Calculated properties

Q: What does MACE-MPA-0 (machine-learned potential) give for IrCo4Al2 [R3m]?
A: The shear modulus (Hill average) is 82.37 GPa, the Young's modulus (Hill average) is 214.4 GPa, the elastic constant C11 is 302.1 GPa, the elastic constant C12 is 122.7 GPa, the elastic constant C13 is 108.3 GPa and the elastic constant C33 is 335.1 GPa.